Within r²SCAN, a thin (001)-oriented layer of Pt3AgCu8 (approximately 13 Å thick, {111} in cubic notation, with cobalt replacing the outermost copper) is found to have a theoretical band gap of 0.00 eV. Au_Ni in Ra2IrNiO6 [Fm-3m] (1 of 4 replaced) was studied in r²SCAN, where its lattice parameter a equals 8.237 Å and its relative variation of the volume per atom equals 2.840 %. Within MS-PBEl, 4H-germanium carbide is found to have a theoretical largest energy gap near the Fermi level of 2.354 eV and a theoretical E_LUMO − E_HOMO of 2.354 eV. Ca_La in LaCu2Zn4 [I4/mmm] (1 of 4 replaced) was studied in HSE06, where its substitutional energy equals 0.35 eV.